According to optB88-vdW//rev-vdW-DF2, the loss of one H atom from adsorbed CHCCHCHCHO to the Mo(110) surface, leaving CHCCHCHCO* and H* (remark: not checked against measurements) has a ΔE<sub>r</sub> (each adsorbed species calculated separately) of -0.62 eV.